rev-vdW-DF2 predicts that an ordered monolayer of the phosphonic acid C8H19O3P (R-PO(OH)2 → RPO3* + H2, R = octyl) on bare RuAl(110) (remark: not checked against measurements; r2SCAN+rVV10's magnetism here may be an artefact; a small difference, which magnifies errors; at one density or more, the molecules pull a cation off the surface, and may etch it) has a grafting energy per additional molecule between grafting densities of 3.19 and 3.99 nm⁻² (negative = favourable) of 0.5 eV.
HISS predicts that Sb on Hf's site in HfZrO4 [Pc] (net spin 1 μB at charge -2 and 0 μB at charge -3, in a metastable form at charge -3) (remark: one charge is never the lowest (negative U); the same atoms are lower as another defect) has a configuration-coordinate difference ΔQ between the q = -2 and q = -3 equilibrium geometries of 6.15 amu^½ Å and a maximum displacement of any atom between the q = -2 and q = -3 geometries of 0.47 Å.